compound & symmetry & case & functional & remark & result \\
\hline
zincblende ZnSe & - & substitutional phosphorus impurity at the selenium site (PSe), net spin 0 μB at charge +1 and 1 μB at charge 0 & HISS & one vibration describes it poorly; from an extrapolated curve; such values missed their lab check & HR factor, q = +1, starting at the q = 0 geometry 36 \\
N dangling bond (backed by two Si) with O in place of the N near the interface of Si$_{3}$N$_{4}$ on Si(001) & - & 0.4 Å into the amorphous Si3N4 from interface 1 & HISS & one site in one model; the defect moves or rebonds away from this site; not checked against measurements & energy of the passivation reaction with O$_{2}$ and N$_{2}$ molecules as atom reservoirs, Fermi level at the mid-gap of Si, exothermic < 0 -3.74 eV \\
amorphous In-Ga-Zn oxide (In:Ga:Zn = 1:4:1) & - & O atom (neighbours Ga at 1.90 Å (which has 4 O), Zn at 1.99 Å (3 O), Zn at 2.12 Å (4 O), Ga at 2.34 Å (4 O); 2.42 Å from the defect) at an O vacancy (charge +1; the missing O was bonded to 2 Ga and 1 Zn; nearest metals Ga at 1.7 Å, Zn at 1.7 Å, Ga at 2.9 Å, Ga at 3.1 Å and Ga at 3.3 Å) & HSE06 on r²SCAN geometries & not checked against measurements; a learned potential made the glass; this form is never the stable one in HSE06 & ¹⁷O Fermi contact term -154 MHz; smallest-magnitude principal value of the ¹⁷O hyperfine tensor -131 MHz; principal value of A(¹⁷O) with the second-largest magnitude -131 MHz; largest-magnitude principal component of the oxygen-17 hyperfine interaction -199 MHz \\
gaseous Ta(NH2)2Cl3 & - & - & ωB97X-D3(BJ) & - & permanent electric dipole moment (μ) 2.71 D \\
c-BN & - & carbon-carbon pair (CB–CB), charge +1, spin 1/2, about Cs symmetry, nucleus: B with 4 N at 1.55 to 1.60 Å, 2.56 Å from the atom with the most spin, mean of 2 alike & DD-PBE0 on HSE06 geometries & - & isotropic hyperfine parameter a for ¹¹B 5.38 MHz; axial part b of the boron-11 hyperfine tensor (where A∥ = a + 2b) 1.23 MHz; e²qQ/h for ¹¹B 0.51 MHz; integrated spin magnetization in the atom's Voronoi volume 0.009 electrons \\
α-Al$_{2}$O$_{3}$ & - & substitutional boron impurity at the oxygen site (BO) & HSE06 & a charge may not be stable; the host's gap may be too narrow & charge-state transition level (3+/2+) referenced to the VBM 4.06 eV; charge-state transition level (3+/2+) under the CBM 4.06 eV; charge-state transition level (2+/+) referenced to the VBM 4.28 eV; charge-state transition level (2+/+) under the CBM 3.84 eV \\
amorphous phase of GeSe$_{2}$ & - & reaction Se-Se + H2S → Se-SH + H-Se of one molecule with one Se-Se bond, at one 2.34 Å bond picked for a low transition state, with the attacked Se bonded to 1 Se and 1 Ge, and the leaving Se to 1 Se and 1 Ge at an angle of 102° to the bond & r²SCAN+rVV10 & a learned potential made the glass; other bonds change too & ZPE correction to the TS energy (relative to the gas-phase molecule and the empty glass) 0.00 eV \\
product complex of the gas-phase reaction Hf(N(CH3)2)3Cp + HOSiH2OSiH2OH → Hf(OSiH2OSiH2OH)(N(CH3)2)2Cp + HN(CH3)2 & - & singlet; path: direct proton transfer from the second OH; second reactant: a molecular model of a pair of neighbouring silanols; surface modeled: silica & ωB97X-D3(BJ) & - & Hf-N bond length (bond that breaks during the reaction) 2.48 Å; Mayer bond order of the Hf–N bond broken in the reaction 0.31; H-O distance (shorter bond that the reaction breaks) 2.97 Å; H-O Mayer bond order (shorter bond that the reaction breaks) 0.00; H-O distance (longer bond that the reaction breaks) 5.24 Å; H-O Mayer bond order (longer bond that the reaction breaks) 0.00 \\
SiH$_{2}$I$_{2}$* → SiHI$_{2}$* + H* on Co/Si-terminated CoSi(100) with 2.6 acac per nm² & - & 1.56 nm² cell, acac: acetylacetonate & rev-vdW-DF2 & - & Si–H distance in the transition state, breaking bond 2.65 Å; ν$_{imag}$ of the transition state (magnitude, slab frozen) 342 cm^-1; Bader charge on the adsorbate in the transition state (net) -0.33 e; ZPE correction to the forward barrier -0.05 eV \\
amorphous InGaO_x (In/Ga = 1/1) & - & O atom (neighbours Ga at 1.94 Å (which has 3 O), In at 2.13 Å (5 O), In at 2.17 Å (6 O); 2.64 Å from the defect) at an O vacancy holding one H (charge -1; as H on metal; the missing O was bonded to 2 In and 2 Ga; nearest metals Ga at 1.9 Å, In at 2.1 Å, In at 2.2 Å, Ga at 2.3 Å and Ga at 3.6 Å) & r²SCAN & not checked against measurements; a learned potential made the glass; metals trap two of the electrons, and in HSE06 such forms are almost never as stable as charge +1; without the cell's charged background, about 0.2 eV higher per unit of positive charge; with the core hole its sign may differ & initial-state oxygen 1s core-electron binding energy minus its mean value in the film without defects -0.66 eV; initial-state O 1s core-level shift (CLS) from the same atom's binding energy in the pristine structure -1.21 eV \\
Al7BN8 & Cm & interstitial Si, an ordered alloy & r²SCAN with HSE06 band edges & a lower state may be missing; the host's gap may be too narrow; not converged with the cell's size & charge-state transition level (2+/+) referenced to the VBM 3.20 eV; charge-state transition level (2+/+) under the CBM 1.88 eV; charge-state transition level (+/0) referenced to the VBM 3.61 eV; charge-state transition level (+/0) under the CBM 1.47 eV \\
rutile GeO$_{2}$ & P4$_{2}$/mnm & vacant germanium site (VGe), net spin 1 μB at charge -3 and 0 μB at charge -4 & r²SCAN & from an extrapolated curve; such barriers missed their lab check, and real ones can be far lower & classical hole-capture energy barrier from the crossing of the configuration-coordinate curves, initial charge -4 0.35 eV \\